DFT results

[BEEF-vdW, on RPBE's structures] Be1 Ge2 Pt4 Si1(100) slab in P21, slab: large: adsorption energy of H by BEEF-vdW = -0.09 eV, adsorption energy of CO by BEEF-vdW = -0.48 eV, adsorption energy of H less that of CO by BEEF-vdW = 0.39 eV
[BEEF-vdW, on RPBE's structures] C49 TiSi2(131) slab, slab: large: adsorption energy of H by BEEF-vdW = -0.15 eV, adsorption energy of N by BEEF-vdW = -1.02 eV, adsorption energy of H less that of N by BEEF-vdW = 0.86 eV
[BEEF-vdW, on RPBE's structures] Ga1 Ge1 Nb1(113) slab in Fdd2, slab: large: adsorption energy of H by BEEF-vdW = -0.40 eV, adsorption energy of N by BEEF-vdW = -1.31 eV, adsorption energy of H less that of N by BEEF-vdW = 0.91 eV
[BEEF-vdW, on RPBE's structures] Al2 Ge1 Mn2(001) slab in P4/nmm, slab: large: adsorption energy of H by BEEF-vdW = -0.39 eV, adsorption energy of S by BEEF-vdW = -1.05 eV, adsorption energy of H less that of S by BEEF-vdW = 0.66 eV
[BEEF-vdW, on RPBE's structures] Ag2 Hf2 Pd2 Ru5 Zr4(001) slab in I4/mmm, slab: large: adsorption energy of H by BEEF-vdW = 0.52 eV, adsorption energy of OH by BEEF-vdW = 0.52 eV, adsorption energy of H less that of OH by BEEF-vdW = 0.00 eV
[BEEF-vdW, on RPBE's structures] CsCl-type RuSi(110) slab, slab: large: adsorption energy of H by BEEF-vdW = -0.02 eV
[BEEF-vdW, on RPBE's structures] Ti3ZnGa6Al2 in P4/mmm, (113) surface, slab: large: adsorption energy of H by BEEF-vdW = -0.03 eV, adsorption energy of N by BEEF-vdW = -0.64 eV, adsorption energy of H less that of N by BEEF-vdW = 0.61 eV
[BEEF-vdW, on RPBE's structures] YNi4Ga in Cmmm, (010) surface, slab: large: adsorption energy of H by BEEF-vdW = -0.41 eV, adsorption energy of N by BEEF-vdW = -0.55 eV, adsorption energy of H less that of N by BEEF-vdW = 0.13 eV
[BEEF-vdW, on RPBE's structures] MoN in P63/mmc, (10-10) surface: adsorption energy of H by BEEF-vdW = -0.55 eV, adsorption energy of N by BEEF-vdW = -0.66 eV, adsorption energy of H less that of N by BEEF-vdW = 0.11 eV
[BEEF-vdW, on RPBE's structures] Hf6 In3 N4(0001) slab in P-6m2, slab: large: adsorption energy of H by BEEF-vdW = 0.27 eV
[BEEF-vdW, on RPBE's structures] Nb1 Si4 Ta1(001) slab in Amm2: adsorption energy of H by BEEF-vdW = -0.51 eV
[BEEF-vdW, on RPBE's structures] Bi7 C20 In9 Pb4 Te1 Ti8 Zr28(001) slab in Cm, slab: large: adsorption energy of H by BEEF-vdW = 0.01 eV, adsorption energy of OH by BEEF-vdW = 0.52 eV, adsorption energy of H less that of OH by BEEF-vdW = -0.51 eV
[BEEF-vdW, on RPBE's structures] Bi1 Cu3 Ni2(001) slab in P4/nmm, slab: large: adsorption energy of H by BEEF-vdW = -0.09 eV, adsorption energy of S by BEEF-vdW = 0.49 eV, adsorption energy of H less that of S by BEEF-vdW = -0.58 eV
[BEEF-vdW, on RPBE's structures] In1 N1 Ni3(130) slab in Cmcm: adsorption energy of H by BEEF-vdW = -0.43 eV
[BEEF-vdW, on RPBE's structures] C3 Sc1 Ta2(10-17) slab in R3m: adsorption energy of H by BEEF-vdW = -0.65 eV
[BEEF-vdW, on RPBE's structures] Hf3 N4 Sc1(100) slab in Pm-3m, slab: large: adsorption energy of H by BEEF-vdW = -0.54 eV
[BEEF-vdW, on RPBE's structures] Al2 Si1 Ti1(112) slab in I4/mmm, slab: large: adsorption energy of H by BEEF-vdW = -0.09 eV, adsorption energy of N by BEEF-vdW = -0.96 eV, adsorption energy of H less that of N by BEEF-vdW = 0.87 eV
[BEEF-vdW, on RPBE's structures] Nb1 Pt3 Ti1(001) slab in I4mm, slab: large: adsorption energy of H by BEEF-vdW = 0.15 eV
[BEEF-vdW, on RPBE's structures] Rh5 Y1(0001) slab in P6/mmm, slab: large: adsorption energy of H by BEEF-vdW = -0.56 eV, adsorption energy of CH3 by BEEF-vdW = 0.35 eV, adsorption energy of H less that of CH3 by BEEF-vdW = -0.91 eV
[BEEF-vdW, on RPBE's structures] Pd2B in Pbcn, (110) surface: adsorption energy of H by BEEF-vdW = 0.09 eV, adsorption energy of S by BEEF-vdW = -1.21 eV, adsorption energy of H less that of S by BEEF-vdW = 1.30 eV
[BEEF-vdW, on RPBE's structures] Co1 Ni1 Si4(101) slab in P4/mmm, slab: large: adsorption energy of H by BEEF-vdW = -0.08 eV, adsorption energy of N by BEEF-vdW = 1.26 eV, adsorption energy of H less that of N by BEEF-vdW = -1.34 eV
[BEEF-vdW, on RPBE's structures] Al4 Ga1 Ge1 Ti2(011) slab in Cmmm, slab: large: adsorption energy of H by BEEF-vdW = -0.28 eV, adsorption energy of N by BEEF-vdW = -1.46 eV, adsorption energy of H less that of N by BEEF-vdW = 1.18 eV
[BEEF-vdW, on RPBE's structures] Pt1 Te1(0001) slab in R-3m, slab: large: adsorption energy of H by BEEF-vdW = 0.59 eV, adsorption energy of OOH by BEEF-vdW = 4.06 eV, adsorption energy of H less that of OOH by BEEF-vdW = -3.47 eV
[BEEF-vdW, on RPBE's structures] Al1 Fe1 Mn2(112) slab in Imm2, slab: large: adsorption energy of H by BEEF-vdW = -0.79 eV, adsorption energy of N by BEEF-vdW = -0.96 eV, adsorption energy of H less that of N by BEEF-vdW = 0.17 eV
[BEEF-vdW, on RPBE's structures] Nb2 Ni1 S4 Se1(010) slab in Cmcm: adsorption energy of H by BEEF-vdW = 0.35 eV
[BEEF-vdW, on RPBE's structures] Hf2 S3(100) slab in Fddd, slab: large: adsorption energy of H by BEEF-vdW = 0.06 eV
[BEEF-vdW, on RPBE's structures] Au2 Ga1 Sc1(130) slab in Cmcm, slab: large: adsorption energy of H by BEEF-vdW = -0.16 eV, adsorption energy of S by BEEF-vdW = -2.18 eV, adsorption energy of H less that of S by BEEF-vdW = 2.02 eV
[BEEF-vdW, on RPBE's structures] Cu2 Ge1 Si1 Ti2(120) slab in Pmn21, slab: large: adsorption energy of H by BEEF-vdW = -0.36 eV
[BEEF-vdW, on RPBE's structures] Ni1 P1(001) slab in Pbca, slab: large: adsorption energy of H by BEEF-vdW = -0.13 eV, adsorption energy of S by BEEF-vdW = -0.23 eV, adsorption energy of H less that of S by BEEF-vdW = 0.10 eV
[BEEF-vdW, on RPBE's structures] N3 O1 Ti8(11-1) slab in C2/m: adsorption energy of H by BEEF-vdW = -1.34 eV
[BEEF-vdW, on RPBE's structures] Ag4 Sc1 Sn3 Te8(10-116) slab in R-3m: adsorption energy of H by BEEF-vdW = 0.22 eV, adsorption energy of CO by BEEF-vdW = -0.58 eV, adsorption energy of H less that of CO by BEEF-vdW = 0.80 eV
[BEEF-vdW, on RPBE's structures] Ni3N in P6322, (11-21) surface: adsorption energy of H by BEEF-vdW = -0.74 eV